Task: estimate the LAK on r²SCAN geometries result for an O atom (bonded to 2 In, 1 Ga and 1 Zn at 1.89 to 2.30 Å) in low-density amorphous InGaZnO4 (4.75 g/cm³) (pristine structure from quench run 8) (remark: such values missed their lab check; a learned potential made the glass).
Answer: electric quadrupole coupling constant C_Q of the O-17 nucleus -1.69 MHz

Task: estimate the HSE06 on r²SCAN geometries result for an O atom (neighbours Ga at 1.92 Å (which has 6 O), In at 2.01 Å (5 O), In at 2.06 Å (4 O); 3.33 Å from the defect) at an O vacancy holding one H (charge -1; as H on metal; the missing O was bonded to 3 In and 1 Zn; nearest metals Zn at 1.9 Å, In at 2.2 Å, In at 2.2 Å, In at 2.8 Å and Zn at 3.5 Å) in amorphous mixed oxide of indium, gallium and zinc in the atomic proportions 2:1:1 (remark: such values missed their lab check; a learned potential made the glass; it may ionize in a larger cell; metals trap two of the electrons, and in HSE06 such forms are almost never as stable as charge +1).
Answer: electric quadrupole coupling constant C_Q of the O-17 nucleus 4.34 MHz and quadrupole asymmetry parameter η 0.48

Q: What does HSE06 on r²SCAN geometries give for an O atom (bonded to 2 In and 1 Ga at 1.84 to 2.18 Å) in amorphous mixed oxide of indium, gallium and zinc in the atomic proportions 4:1:1 (pristine structure from quench run 3) (remark: such values missed their lab check; a learned potential made the glass)?
A: The electric quadrupole coupling constant C_Q of the O-17 nucleus is 6.52 MHz.

Task: estimate the HSE06 on r²SCAN geometries result for an O atom (bonded to 3 In and 1 Ga; 2.86 Å from the defect) at an O vacancy holding one H (charge +1; as H on metal; the missing O was bonded to 4 In; nearest metals In at 2.0 Å, In at 2.3 Å, In at 2.6 Å, In at 2.7 Å and Ga at 3.4 Å) in amorphous mixed oxide of indium, gallium and zinc in the atomic proportions 10:1:1 (remark: such values missed their lab check; a learned potential made the glass).
Answer: electric quadrupole coupling constant C_Q of the O-17 nucleus 1.33 MHz

Q: What does LAK on r²SCAN geometries give for an O atom (bonded to 2 In and 1 Ga at 1.84 to 2.09 Å) in amorphous mixed oxide of indium, gallium and zinc in the atomic proportions 4:2:3 (pristine structure from quench run 1) (remark: such values missed their lab check; a learned potential made the glass)?
A: The electric quadrupole coupling constant C_Q of the O-17 nucleus is 3.93 MHz.

Q: What does r²SCAN with semicore states give for an O atom (bonded to 1 Ga and 3 Zn at 1.91 to 2.23 Å) in amorphous mixed oxide of indium, gallium and zinc in the atomic proportions 1:3:2 (pristine structure from quench run 5) (remark: such values missed their lab check; a learned potential made the glass; the sign means little, as η is near 1)?
A: The electric quadrupole coupling constant C_Q of the O-17 nucleus is -2.00 MHz.

Task: estimate the r²SCAN result for an O atom (bonded to 3 Ga; 3.90 Å from the defect) at an O vacancy holding two H (charge +2; as one H on metal and a hydroxyl; the missing O was bonded to 3 Ga; nearest metals Ga at 1.8 Å, Ga at 1.9 Å, Ga at 2.2 Å, Ga at 3.4 Å and Ga at 3.7 Å) in non-crystalline Ga-Zn oxide of metal composition Ga:Zn = 5:1 (remark: such values missed their lab check; a learned potential made the glass).
Answer: electric quadrupole coupling constant C_Q of the O-17 nucleus 4.52 MHz and quadrupole asymmetry parameter η 0.29